Computed values

## Si0.5Ge0.5(100)(2×1) with one F per dimer atom, etch step (*Si)2(*SiF)GeF + F(g) → (*Si)(*SiF)GeF2 + *Si• (F• breaking the Ge-Si back bond, from the Ge side), at a site where one Ge atom starts bonded to F at 1.74, Si at 2.40, Si at 2.41, Si at 2.46 Å, 1.22 nm² cell
r2SCAN+rVV10 results
remark: this method missed its lab check on barriers; no saddle was found; one random arrangement of the alloy; semilocal DFT tends to lower or remove radicals' barriers
activation barrier (from the start of the path): 0.00 eV

## SiO2 (amorphous, free surface OH: 1.4 nm⁻²), etch step (*O)3Si(OH) + HF(g) + HF(g) → (*O)2SiF(OH) + *OH + HF(g) (HF breaking the Si-O back bond, with a second HF as the proton's relay), at the Si that starts bonded to O at 1.62, O at 1.63, O at 1.65 and O at 1.66 Å, whose 1.66 Å bond breaks, 1.45 nm² cell
rev-vdW-DF2//r2SCAN+rVV10 results
remark: r2SCAN+rVV10 missed its lab check on barriers; a higher saddle may lie on the way; a lower adsorbed state, with the proton already passed, may exist; one patch of a glass that a learned potential made; one site of one small amorphous model; the surface is metastable, as it has a lower form
activation barrier (from the adsorbed state): 0.90 eV

## otherwise hydrogen-terminated Si(110) surface, reaction SbH3(g) → SbH2* + H* (dissociative adsorption) at two top atoms that surface each other across a trough (bare Si and bare Si), 1.25 nm² cell
r2SCAN+rVV10 results
remark: this method missed its lab check on barriers; no saddle was found
activation barrier (from the start of the path): 0.00 eV

## β-Si3N4 (0001) surface with NH2 and NH densities of 6.0 and 6.0 nm⁻², respectively, reaction N-H* + Ir(acac)3 → N-Ir(acac)2* + Hacac (first ligand exchange), 1.50 nm² cell
HSE06-D3(BJ)//r2SCAN+rVV10 with a ωB97M-V cluster correction results
remark: r2SCAN+rVV10 missed its lab check on barriers
activation barrier (from the adsorbed state): 1.81 eV
reverse barrier (from an intermediate): 1.56 eV
overall barrier (largest rise from any state to a later one, desorption included): 2.00 eV

## clean silicon (001) surface with a 2×1 reconstruction, reaction Si2H6(g) → Si2H5* + H* (dissociative adsorption; Si2H5 goes to the P atom and H to the Si atom) at the two atoms of one dimer (bare Si and bare P), 2.36 nm² cell
HSE06-D3(BJ)//r2SCAN+rVV10 results
remark: r2SCAN+rVV10 missed its lab check on barriers; its electronic state is in doubt
activation barrier (from the adsorbed state): 0.60 eV
transition-state energy (relative to the separated reactants): -0.14 eV
reverse barrier: 1.67 eV
overall barrier (largest rise from any state to a later one): 0.60 eV

## bare α-Al2O3(0001), reaction HfCl4 → HfCl3* + Cl* (dissociative adsorption), 1.37 nm² cell
ωB97M-V//r2SCAN+rVV10 results
remark: r2SCAN+rVV10 missed its lab check on barriers
activation barrier (from the adsorbed state): 0.38 eV
transition-state energy (relative to the separated reactants): -4.10 eV
reverse barrier: 0.09 eV